First-principles data

| Crystal | Symmetry | Theory | Result |
|---|---|---|---|
| NaCl-type cerium monotelluride | - | r2SCAN+rVV10 | occupied Te 5p band centre relative to EF -4.00 eV |
| Mg8V5O16 | P1 | r2SCAN+U | average atomic basin volume of magnesium from Bader analysis 4.7 Å^3; average atomic basin volume of vanadium from Bader analysis 7.7 Å^3; average atomic basin volume of oxygen from Bader analysis 13.7 Å^3 |
| CrMn3Ir12 | P4/mmm, tetragonal | r2SCAN | mean atomic volume 13.9 Å3/atom |
| Sr4MgGa2 | R-3m, rhombohedral | r2SCAN | log-log slope of magnetic moment versus volume 0.62; hydrostatic bulk modulus 23.5 GPa |